## Sm2Pt3Ge5 (space group Ibam)
DFT-r2SCAN results
reflectance at a wavelength of 450 nm: 50 %
reflectance at a wavelength of 550 nm: 48 %
reflectance at a wavelength of 633 nm: 53 %
reflectance at a wavelength of 650 nm: 54 %